DFT results

amorphous SiO2 with 4.1 OH per nm², carrying the product of O-H* + Mo(NtBu)2(NMe2)2 → O-Mo(NtBu)2(NMe2)* + HNMe2, H2 adsorbed, 1.45 nm² cell, gas at 10 Pa by transition-state theory on optB88-vdW//r2SCAN+rVV10 (remark: not checked against measurements; one patch of a glass that a learned potential made; the slab has a lower form) => log₁₀ of the equilibrium fractional surface coverage of the undissociated molecule at 250 °C, reactions excluded -7.2
amorphous TiO2 with 4.1 OH per nm², tricarbonyl(trimethylenemethane)ruthenium adsorbed on a full inhibitor layer of acetylacetone (enol) (bound by Hacac + OH* → C5H7O2* + H2O; 2.0 per nm²), 1.46 nm² cell, gas at 10 Pa by transition-state theory on r2SCAN+rVV10 (remark: not checked against measurements; one patch of a glass that a learned potential made; with estimated vibrations) => log₁₀ of the equilibrium fractional surface coverage of the undissociated molecule at 250 °C, reactions excluded -6.4
a-Al2O3 (7.2 OH/nm²), Mo(CO)6 adsorbed on a full inhibitor layer of acetic acid (bound by AcOH + OH* → C2H3O2* + H2O; 5.4 per nm²), A = 1.11 nm², P = 10 Pa by transition-state theory on optB88-vdW//r2SCAN+rVV10 (remark: not checked against measurements; one patch of a glass that a learned potential made; the reference layer relaxed to a lower form; the slab has a lower form; with estimated vibrations) => log₁₀ of the equilibrium fractional surface coverage of the undissociated molecule at 250 °C, reactions excluded -6.7
Cu2O(100) with 5.6 bridging OH per nm² (a model of copper's native oxide), tetrakis(dimethylamido)hafnium adsorbed on a full inhibitor layer of ethanol (bound by EtOH + OH* → C2H5O* + H2O; 5.6 per nm²), 1.43 nm² cell, gas at 10 Pa by transition-state theory on HSE06-D3(BJ)//r2SCAN+rVV10 (remark: not checked against measurements; with estimated vibrations) => log₁₀ of the equilibrium fractional surface coverage of the undissociated molecule at 250 °C, reactions excluded -9.9